Computed values

Within PET-OMat-S (machine-learned potential), a sheet of WMoS3Se (+2% uniaxial strain in its plane, at right angles to a shortest lattice vector, other dimensions held) is found to have an E(ε) − E(0) of 4.403 meV per atom and a 2D uniaxial stress σ (positive in tension) of 2.317 N/m.
Within MACE-MPA-0 (machine-learned potential), tetragonal Pt4Co in I4/mmm (ε_biax = -1.6% in the (001) plane) is found to have an E(ε) − E(0) of 7.457 meV per atom and an average in-plane stress (σxx + σyy)/2 (tensile > 0) of -5.252 GPa.
hexagonal InScS2 in P6_3/mmc (ε_biax = +0.5% in the (10-10) plane) was studied in PET-OMAD-S (machine-learned potential), where its E(ε) − E(0) equals 0.363 meV per atom and its average in-plane stress (σxx + σyy)/2 (tensile > 0) equals 0.549 GPa.
Within r2SCAN, monoclinic Zn4CdSe3Te2 in Cm (ε_biax = +1.6% in the (001) plane) is found to have an E(ε) − E(0) of 3.297 meV per atom and an average in-plane stress (σxx + σyy)/2 (tensile > 0) of 1.249 GPa.
Within PET-OMat-S (machine-learned potential), hexagonal ordered Hf0.5Zr0.5B2 in P6/mmm (-3% biaxial strain parallel to (10-10), zero out-of-plane strain) is found to have an E(ε) − E(0) of 38.52 meV per atom and an average in-plane stress (σxx + σyy)/2 (tensile > 0) of -21.71 GPa.
Within PET-OMat-S (machine-learned potential), monoclinic BiZnMgSbN4 in Pc (ε_biax = +2% in the (001) plane) is found to have an E(ε) − E(0) of 2.019 meV per atom and an average in-plane stress (σxx + σyy)/2 (tensile > 0) of 1.125 GPa.
Within PBEsol, monoclinic GaIn5P4Sb2 in Cm (+1.6% biaxial strain parallel to (001), zero out-of-plane strain) is found to have an E(ε) − E(0) of 5.440 meV per atom and an average in-plane stress (σxx + σyy)/2 (tensile > 0) of 1.970 GPa.
Within r2SCAN, tetragonal ZrCo2Si2 in I4/mmm (ε_biax = -1.5% in the (100) plane) (remark: doubtful) is found to have an E(ε) − E(0) of 7.436 meV per atom.